Within r2SCAN meta-GGA, Bi2MgTiO6 (R3) is found to have an elastic constant (C11) of 215 GPa, an elastic constant (C12) of 110 GPa, an elastic constant (C13) of 36.2 GPa, an elastic constant (C33) of 144 GPa, an elastic constant (C44) of 40.4 GPa and an elastic constant (C14) of 26.0 GPa.